[LAK on r2SCAN geometries] a-InGaZnO4 obtained at a quenching rate of 270 K ps⁻¹, In atom (neighbours O at 2.04, 2.11, 2.15, 2.16 and 2.21 Å; nearest metal In at 3.13 Å; 2.56 Å from the defect) at an O vacancy (charge +1; the missing O was bonded to 2 In and 1 Ga; nearest metals Ga at 2.0 Å, In at 2.3 Å, In at 2.6 Å, Zn at 2.8 Å and In at 3.1 Å) (remark: a learned potential made the glass; this form is never the stable one in HSE06): s-channel spin population in the atom's projector augmented-wave sphere = 0.003 electrons, np↑ − np↓ within the atomic PAW sphere = 0.002 electrons, atomic d spin population ρd within the PAW radius = 0.002 electrons